Task: estimate the binary-encounter-Bethe (BEB) theory on Hartree-Fock orbitals with an ωB97M-V threshold result for gaseous Cr(PF3)2 (name: bis(trifluorophosphine)chromium) (remark: not checked against measurements; Hartree-Fock's electronic state may differ from DFT's).
Answer: total electron-impact ionization cross section at 50 eV 11.3 Å², total electron-impact ionization cross section at 70 eV 13.1 Å², total electron-impact ionization cross section at 100 eV 13.8 Å², total electron-impact ionization cross section at 200 eV 12.6 Å², total electron-impact ionization cross section at 500 eV 8.30 Å² and total electron-impact ionization cross section at 1000 eV 5.29 Å²

Task: estimate the binary-encounter-Bethe (BEB) theory on Hartree-Fock orbitals with an ωB97M-V threshold result for gaseous Mo(NtBu)2 (name: bis(tert-butylimido)molybdenum) (remark: not checked against measurements; Hartree-Fock's electronic state may differ from DFT's; a ground state's spin is unsure).
Answer: total electron-impact ionization cross section at 50 eV 27.9 Å², total electron-impact ionization cross section at 70 eV 29.7 Å², total electron-impact ionization cross section at 100 eV 29.0 Å², total electron-impact ionization cross section at 200 eV 23.1 Å², total electron-impact ionization cross section at 500 eV 13.6 Å² and total electron-impact ionization cross section at 1000 eV 8.26 Å²

Q: What does binary-encounter-Bethe (BEB) theory on Hartree-Fock orbitals with an ωB97M-V threshold give for gaseous Mo(C2H4) (name: (ethylene)molybdenum) (remark: not checked against measurements; Hartree-Fock's electronic state may differ from DFT's)?
A: The total electron-impact ionization cross section at 50 eV is 12.1 Å², the total electron-impact ionization cross section at 70 eV is 12.3 Å², the total electron-impact ionization cross section at 100 eV is 11.7 Å², the total electron-impact ionization cross section at 200 eV is 9.06 Å², the total electron-impact ionization cross section at 500 eV is 5.24 Å² and the total electron-impact ionization cross section at 1000 eV is 3.16 Å².

Task: estimate the binary-encounter-Bethe (BEB) theory on Hartree-Fock orbitals with an ωB97M-V threshold result for gaseous Zr(OtBu)2 (name: bis(tert-butoxo)zirconium) (remark: not checked against measurements; Hartree-Fock's electronic state may differ from DFT's; spin-contaminated).
Answer: total electron-impact ionization cross section at 50 eV 26.4 Å², total electron-impact ionization cross section at 70 eV 28.2 Å², total electron-impact ionization cross section at 100 eV 27.6 Å², total electron-impact ionization cross section at 200 eV 22.1 Å², total electron-impact ionization cross section at 500 eV 13.1 Å² and total electron-impact ionization cross section at 1000 eV 7.96 Å²